Simulation summary

r2SCAN meta-GGA predicts that a neutral O vacancy (site 3 of 8) in Na2Te3Mo3O16 (C2) (24-atom cell, from the pure elements) has a formation energy of 2.99 eV.
DFT (PBEsol) gives a neutral missing Ru atom (next to 4 Al, 1 Ta and 3 Ti) in Al3Ru6Ta2Ti (P-3m1, trigonal) (pure-element reservoirs, 36-atom supercell) a formation energy of 2.84 eV.
r2SCAN meta-GGA predicts that a neutral F self-interstitial in α-cristobalite beryllium fluoride (P41212, tetragonal) (in the beryllium-rich limit, using a cell of 48 atoms) has a formation energy of 6.95 eV.
DFT (PBEsol) gives a neutral missing Ge atom (10-fold site) in Ni7Ge4 (P-6m2, hexagonal) (in the nickel-rich limit, using a cell of 33 atoms) a formation energy of 0.48 eV.
r2SCAN meta-GGA gives a neutral missing S atom (6-fold site) in ZrBa6S8 (Fm-3m, cubic) (pure-element reservoirs, 30-atom supercell) a formation energy of 5.34 eV.
DFT-LDA gives a neutral Si vacancy (next to 2 Ge and 2 Si) in Ge5Si3 (P-4m2) (32-atom cell, Ge-rich) (remark: doubtful: it includes the strain energy of another functional's geometry) a formation energy of 2.87 eV.
HSE06 hybrid DFT gives a neutral missing Se atom (site 3 of 5) in a sheet of ordered PtS0.75Se1.25 (pure-element reservoirs, 36-atom supercell) a formation energy of 2.15 eV.
DFT-LDA gives neutral Si on the Ge site (next to 2 Ge and 2 Sn) in SnGe2Si4 (Imm2, orthorhombic) (pure-element reservoirs, 28-atom supercell) a formation energy of 0.08 eV.
r2SCAN+SOC gives neutral Y on the In site in In2Pd9Y (P4/mmm, tetragonal) (pure-element reservoirs, 24-atom supercell) (remark: doubtful: it includes the strain energy of another functional's geometry) a formation energy of -1.66 eV.
r2SCAN-L predicts that neutral Mo on the W site in MoW2TaSe8 (P-6m2, hexagonal) (pure-element reservoirs, 36-atom supercell) (remark: doubtful: it includes the strain energy of another functional's geometry) has a formation energy of -0.44 eV.
DFT (PBEsol) gives a neutral Co vacancy in TiRuCoGe (F-43m) (32-atom cell, from the pure elements) a formation energy of 0.21 eV.
DFT (PBEsol) predicts that a neutral missing Y atom in WCoYNaO6 (P21, monoclinic) (pure-element reservoirs, 40-atom supercell) (remark: doubtful) has a formation energy of 7.96 eV.
DFT (PBEsol) gives a neutral Ar interstitial in RbNaPtF6 (P312) (27-atom cell, from the pure elements) a formation energy of 0.52 eV.
r2SCAN meta-GGA predicts that a neutral missing Ga atom (site 1 of 2) in SnGa3V12 (Pmmm, orthorhombic) (pure-element reservoirs, 32-atom supercell) has a formation energy of 3.92 eV.
SevenNet-l3i5 (machine-learned potential) gives neutral La on the Al site (4-fold site) in Al3Zn4AuLa2 (P-4m2, tetragonal) (pure-element reservoirs, 30-atom supercell) a formation energy of 1.05 eV.
DFT (PBEsol) predicts that neutral interstitial B in Co8MoNbTa2 (P3m1, trigonal) (pure-element reservoirs, 36-atom supercell) has a formation energy of 0.60 eV.
DFT (PBEsol) gives neutral Zr on the Sc site in ZrSc6S8 (Fm-3m, cubic) (pure-element reservoirs, 30-atom supercell) a formation energy of 0.84 eV.
N12 predicts that a neutral missing H atom in RuCeSiH (P4/nmm, tetragonal) (pure-element reservoirs, 32-atom supercell) (remark: doubtful: it includes the strain energy of another functional's geometry) has a formation energy of 0.57 eV.
r2SCAN meta-GGA gives a neutral missing Ge atom (site 7 of 9) in ordered Sn0.3125Ge0.5625Si0.125 (Cm, monoclinic) (pure-element reservoirs, 48-atom supercell) a formation energy of 2.67 eV.
DFT (PBEsol) gives a neutral missing Hf atom in ZrHf3Mg3 (P63/m, hexagonal) (pure-element reservoirs, 28-atom supercell) a formation energy of 1.85 eV.
DFT (PBEsol) gives neutral Ba on the In site (site 2 of 3) in In4Zn3AgBa2 (P-4m2, tetragonal) (pure-element reservoirs, 30-atom supercell) (remark: doubtful) a formation energy of 0.88 eV.
SG4 predicts that neutral interstitial H in B2 PdCa (in the calcium-rich limit, using a cell of 32 atoms) (remark: doubtful: it includes the strain energy of another functional's geometry) has a formation energy of -0.60 eV.
DFT (PBEsol) gives a neutral In vacancy in In2GaAlAs4 (P-4m2) (32-atom cell, from the pure elements) a formation energy of 3.25 eV.
mBEEF predicts that a neutral Mg vacancy in BaMg2PtSi (I4mm) (25-atom cell, from the pure elements) (remark: doubtful: it includes the strain energy of another functional's geometry) has a formation energy of 2.01 eV.
DFT-LDA predicts that a neutral Ru-on-V antisite (site 2 of 2) in V2Ru5Ir (Amm2) (32-atom cell, from the pure elements) (remark: doubtful: it includes the strain energy of another functional's geometry) has a formation energy of 0.37 eV.
r2SCAN+SOC gives a neutral Sc vacancy in ScAgZn2 (F-43m) (32-atom cell, from the pure elements) (remark: doubtful: it includes the strain energy of another functional's geometry) a formation energy of 0.82 eV.
r2SCAN+D3(BJ) predicts that a neutral Si vacancy (3-fold site) in Si5C3 (I-42m) (40-atom cell, C-rich) (remark: doubtful: a label or description may not fit the structure that was computed) has a formation energy of 2.71 eV.
MACE-MPA-0 (machine-learned potential) gives a neutral missing Ni atom in NiYB4 (I4/mmm, tetragonal) (pure-element reservoirs, 24-atom supercell) a formation energy of 2.19 eV.
DFT (PBEsol) predicts that neutral Hf on the Al site in AlFe4Hf (F-43m, cubic) (pure-element reservoirs, 24-atom supercell) has a formation energy of -0.05 eV.
MACE-MPA-0 (machine-learned potential) predicts that a neutral missing Zn atom (14-fold site) in Zn9Cu3Mg (P-1, triclinic) (pure-element reservoirs, 26-atom supercell) has a formation energy of 0.65 eV.
r2SCAN+rVV10 predicts that neutral interstitial N in Pt9MnZr2 (P4/mmm, tetragonal) (pure-element reservoirs, 24-atom supercell) (remark: doubtful: it includes the strain energy of another functional's geometry) has a formation energy of 2.55 eV.
DFT (PBEsol) gives a neutral Pb vacancy (next to 1 S and 5 Se) in Pb5SSe3Te (I4mm) (30-atom cell, from the pure elements) a formation energy of 2.27 eV.